First-principles data

Calculations on Ti₂Co₂RhIrSi₂ (P4̄m2) with r2SCAN meta-GGA yield an electrons per atom (filled shells, Ti 3d) of 2.9, a band centre from the Fermi level (filled shells, Ti 3d) of -3.15 eV, an electrons per atom (filled shells, Co 3d) of 7.8, a band centre from the Fermi level (filled shells, Co 3d) of -2.82 eV, an electrons per atom (filled shells, Rh 4d) of 8.3 and a band centre from the Fermi level (filled shells, Rh 4d) of -4.09 eV. With r2SCAN meta-GGA, we obtain for BaMg7Al5 (Imm2) an electrons per atom (filled shells, Ba 5p) of 6.0, a band centre from the Fermi level (filled shells, Ba 5p) of -13.66 eV, an electrons per atom (filled shells, Al 3p) of 3.0 and a band centre from the Fermi level (filled shells, Al 3p) of -2.97 eV. With r2SCAN meta-GGA, we obtain for Ba₃YPtRuO₉ (C2/m) an electrons per atom (filled shells, Ru 4d) of 5.6, a band centre from the valence band top (filled shells, Ru 4d) of -4.56 eV, an electrons per atom (filled shells, O 2p) of 5.0 and a band centre from the valence band top (filled shells, O 2p) of -3.01 eV. Calculations on ScTiIrGa (P4mm) with r2SCAN meta-GGA yield an electrons per atom (filled shells, Ga 4s) of 1.2, a band centre from the Fermi level (filled shells, Ga 4s) of -7.15 eV, an electrons per atom (filled shells, Ga 4p) of 2.5 and a band centre from the Fermi level (filled shells, Ga 4p) of -3.24 eV. With r2SCAN meta-GGA, we obtain for Pr₂Te₄O₁₁ (C2/c) an electrons per atom (filled shells, O 2p) of 5.0 and a band centre from the valence band top (filled shells, O 2p) of -2.43 eV. With r²SCAN+rVV10, we obtain for Y₃RhTe (P2₁/m) an electrons per atom (filled shells, Y 4d) of 2.0, a band centre from the Fermi level (filled shells, Y 4d) of -2.01 eV, an electrons per atom (filled shells, Rh 4d) of 8.4, a band centre from the Fermi level (filled shells, Rh 4d) of -2.60 eV, an electrons per atom (filled shells, Te 5s) of 1.7 and a band centre from the Fermi level (filled shells, Te 5s) of -12.12 eV. With r2SCAN meta-GGA, we obtain for Y2PdPt (P21/m) an electrons per atom (filled shells, Y 4d) of 1.9, a band centre from the Fermi level (filled shells, Y 4d) of -2.49 eV, an electrons per atom (filled shells, Pd 4d) of 9.3, a band centre from the Fermi level (filled shells, Pd 4d) of -3.32 eV, an electrons per atom (filled shells, Pt 5d) of 9.0 and a band centre from the Fermi level (filled shells, Pt 5d) of -3.52 eV. Calculations on Bi₃Se₄ (C2/m) with r²SCAN+rVV10 yield an electrons per atom (filled shells, Bi 6s) of 2.0, a band centre from the Fermi level (filled shells, Bi 6s) of -11.42 eV, an electrons per atom (filled shells, Bi 6p) of 2.4, an electrons per atom (filled shells, Se 4p) of 4.5 and a band centre from the Fermi level (filled shells, Se 4p) of -3.49 eV. With r2SCAN meta-GGA, we obtain for La₃Ni₂Sn₃ (Cmcm) an electrons per atom (filled shells, Sn 5s) of 1.4, a band centre from the Fermi level (filled shells, Sn 5s) of -7.31 eV, an electrons per atom (filled shells, Sn 5p) of 2.9 and a band centre from the Fermi level (filled shells, Sn 5p) of -2.10 eV. Calculations on CaNi₅Zn₇ (Imm2) with r2SCAN meta-GGA yield an electrons per atom (filled shells, Ni 3d) of 9.0, a band centre from the Fermi level (filled shells, Ni 3d) of -1.77 eV, an electrons per atom (filled shells, Zn 3d) of 10 and a band centre from the Fermi level (filled shells, Zn 3d) of -7.48 eV. With r²SCAN+rVV10, we obtain for C17H15NO (P-1) an electrons per atom (filled shells, C 2p) of 2.8, a band centre from the valence band top (filled shells, C 2p) of -5.08 eV, an electrons per atom (filled shells, H 1s) of 0.7, a band centre from the valence band top (filled shells, H 1s) of -6.15 eV, an electrons per atom (filled shells, O 2p) of 4.6 and a band centre from the valence band top (filled shells, O 2p) of -4.00 eV. With r²SCAN+rVV10, we obtain for Na₂CaOsCl₈ (P2/m) an electrons per atom (filled shells, Os 5d) of 6.0, a band centre from the valence band top (filled shells, Os 5d) of -3.31 eV, an electrons per atom (filled shells, Cl 3p) of 5.5 and a band centre from the valence band top (filled shells, Cl 3p) of -2.69 eV. With r2SCAN meta-GGA, we obtain for Nb₁₂Bi₃Sb (Pmmm) an electrons per atom (filled shells, Sb 5s) of 1.3, a band centre from the Fermi level (filled shells, Sb 5s) of -10.65 eV, an electrons per atom (filled shells, Sb 5p) of 3.3 and a band centre from the Fermi level (filled shells, Sb 5p) of -4.24 eV. Calculations on RbK₂CuF₆ (P2₁/c) with r2SCAN meta-GGA yield an electrons per atom (filled shells, F 2p) of 5.7 and a band centre from the valence band top (filled shells, F 2p) of -1.56 eV. With r2SCAN meta-GGA, we obtain for Ca₂Pd₃PtSn₄ (P4̄m2) an electrons per atom (filled shells, Pd 4d) of 9.4, a band centre from the Fermi level (filled shells, Pd 4d) of -3.42 eV, an electrons per atom (filled shells, Pt 5d) of 9.1, a band centre from the Fermi level (filled shells, Pt 5d) of -3.42 eV, an electrons per atom (filled shells, Sn 5s) of 1.5 and a band centre from the Fermi level (filled shells, Sn 5s) of -7.69 eV. Calculations on Hf₂CoSb (P2₁/m) with r2SCAN meta-GGA yield an electrons per atom (filled shells, Hf 5d) of 3.1, a band centre from the Fermi level (filled shells, Hf 5d) of -2.27 eV, an electrons per atom (filled shells, Co 3d) of 7.8, a band centre from the Fermi level (filled shells, Co 3d) of -2.11 eV, an electrons per atom (filled shells, Sb 5s) of 1.5 and a band centre from the Fermi level (filled shells, Sb 5s) of -10.49 eV. Calculations on BaNiZnGa₂ (P4/mmm) with r2SCAN meta-GGA yield an electrons per atom (filled shells, Ba 5p) of 5.9, a band centre from the Fermi level (filled shells, Ba 5p) of -13.68 eV, an electrons per atom (filled shells, Ni 3d) of 8.9, a band centre from the Fermi level (filled shells, Ni 3d) of -2.67 eV, an electrons per atom (filled shells, Zn 3d) of 10 and a band centre from the Fermi level (filled shells, Zn 3d) of -7.51 eV. Calculations on CdZnAsBr (R3m) with r²SCAN+rVV10 yield an electrons per atom (filled shells, Cd 4d) of 10, a band centre from the Fermi level (filled shells, Cd 4d) of -9.63 eV, an electrons per atom (filled shells, Zn 3d) of 10, a band centre from the Fermi level (filled shells, Zn 3d) of -7.07 eV, an electrons per atom (filled shells, As 4s) of 1.8 and a band centre from the Fermi level (filled shells, As 4s) of -10.89 eV. With r²SCAN+rVV10, we obtain for LiCa2ScTe4 (P2/m) an electrons per atom (filled shells, Sc 3d) of 1.6, an electrons per atom (filled shells, Te 5s) of 1.8, a band centre from the valence band top (filled shells, Te 5s) of -10.52 eV, an electrons per atom (filled shells, Te 5p) of 5.1 and a band centre from the valence band top (filled shells, Te 5p) of -2.09 eV. With r²SCAN+rVV10, we obtain for antiperovskite Pr3InN (Pm-3m) an electrons per atom (filled shells, N 2p) of 4.0 and a band centre from the Fermi level (filled shells, N 2p) of -3.08 eV. With r2SCAN meta-GGA, we obtain for Ag₄ZnGa₃ (Immm) an electrons per atom (filled shells, Ga 4p) of 2.4 and a band centre from the Fermi level (filled shells, Ga 4p) of -3.93 eV. With r2SCAN meta-GGA, we obtain for YScCu₂Sn₂ (P3m1) an electrons per atom (filled shells, Sn 5s) of 1.4, a band centre from the Fermi level (filled shells, Sn 5s) of -8.12 eV, an electrons per atom (filled shells, Sn 5p) of 3.4 and a band centre from the Fermi level (filled shells, Sn 5p) of -2.85 eV. With r2SCAN meta-GGA, we obtain for La₂BeGa₂O₇ (P4̄2₁m) an electrons per atom (filled shells, La 5d) of 1.1, a band centre from the valence band top (filled shells, La 5d) of -2.23 eV, an electrons per atom (filled shells, La 4f) of 0.2, a band centre from the valence band top (filled shells, La 4f) of -1.45 eV, an electrons per atom (filled shells, Ga 4s) of 0.5 and a band centre from the valence band top (filled shells, Ga 4s) of -5.05 eV. With r2SCAN meta-GGA, we obtain for NiAu5Ga4 (C2/m) an electrons per atom (filled shells, Ni 3d) of 8.9, a band centre from the Fermi level (filled shells, Ni 3d) of -2.19 eV, an electrons per atom (filled shells, Au 5d) of 9.6, a band centre from the Fermi level (filled shells, Au 5d) of -4.80 eV, an electrons per atom (filled shells, Ga 4s) of 1.3 and a band centre from the Fermi level (filled shells, Ga 4s) of -6.50 eV.